## Hg3S2Se (Cm)
PBEsol results
avg. distance from Hg to its 4 NNs: 2.582 Å

## Cd2MgHgS2Te2 (Cm)
r2SCAN results
avg. distance from Hg to its 4 NNs: 2.782 Å
avg. distance from Mg to its 4 NNs: 2.655 Å

## Cd6ZnHgSe8 (P1, #1)
r2SCAN results
avg. distance from Hg to its 4 NNs: 2.684 Å

## PbHg2Zn3Se6 (Cm, #8)
PBE results
avg. distance from Hg to its 4 NNs: 2.798 Å

## Cd3Hg2STe4 (Cm, #8)
PBEsol results
avg. distance from Hg to its 4 NNs: 2.767 Å
avg. distance from Cd to its 4 NNs: 2.761 Å